Within HSE06 hybrid DFT, the (110) surface plane of AuV8 (I4/mmm) (12.5 Å film) (remark: doubtful: it includes the strain energy of another functional's geometry) is found to have a specific surface energy of 3.28 J/m2.
Within r2SCAN meta-GGA, the (110) surface of WO2 (Fm-3m) (8.6 Å film) is found to have a specific surface energy of 1.31 J/m2.
Within HSE06 hybrid DFT, the (11-20) surface plane of AlRbSbH (R3m) (13.1 Å film) is found to have a specific surface energy of 0.38 J/m2.
Within DFT-LDA, the (100) surface of Cs2CuBrCl6 (I4/mmm) (11.2 Å film) (remark: doubtful: it includes the strain energy of another functional's geometry) is found to have a specific surface energy of 0.21 J/m2.
Within PET-OMAD-S (machine-learned potential), the (10-10) surface plane of SrBa (P-3m1) (14.7 Å film) is found to have a specific surface energy of 0.26 J/m2.
Within r2SCAN meta-GGA, the (10-10) surface plane of AlCr2 (P-3m1) (3.5 Å film) is found to have a specific surface energy of 3.01 J/m2.
The (10-10) surface plane of RuTa2N3 (P-62m) (8.9 Å film) was studied in mBEEF (remark: doubtful: it includes the strain energy of another functional's geometry), where its specific surface energy equals 2.82 J/m2.
The (100) surface of SrAg5In (I-4m2) (3.6 Å film) was studied in r²SCAN+D4, where its specific surface energy equals 1.01 J/m2.
The (11-20) surface plane of GaPd2La (R-3m) (13.1 Å film) was studied in r2SCAN meta-GGA, where its specific surface energy equals 1.18 J/m2.
The (11-20) surface plane of Zn4BeS3Te2 (R3m) (3.9 Å film) was studied in HSE12s (remark: doubtful: it includes the strain energy of another functional's geometry), where its specific surface energy equals 0.12 J/m2.
Within PET-OMat-S (machine-learned potential), the (110) surface plane of InRuSc2 (P4/mmm) (9.2 Å film) is found to have a specific surface energy of 1.40 J/m2.
In experiments on ZnTe (F-43m), the surface energy is 0.56 J/m² ((110) face, fracture energy, fracture experiments). The (11-20) surface plane of ZnTe (P6_422) (9.2 Å film) was studied in DFT (PBEsol), where its specific surface energy equals 0.40 J/m2.
The (101) surface plane of Ir4RuY5 (P4/mmm) (13.3 Å film) was studied in DFT-LDA (remark: doubtful: it includes the strain energy of another functional's geometry), where its specific surface energy equals 2.36 J/m2.
The (100) surface plane of CuDyAs2 (P4/nmm) (3.9 Å film) was studied in DFT (PBEsol) (remark: doubtful: the reference from which the result counts may be unsound), where its specific surface energy equals 1.06 J/m2.
Within PET-OMat-S (machine-learned potential), the (110) surface plane of BiAlS2 (P2/c) (9.6 Å film) is found to have a specific surface energy of 0.45 J/m2.
The (101) surface plane of ZrMgN2 (I4_1/amd) (12.0 Å film) was studied in PET-OMAD-S (machine-learned potential), where its specific surface energy equals 1.71 J/m2.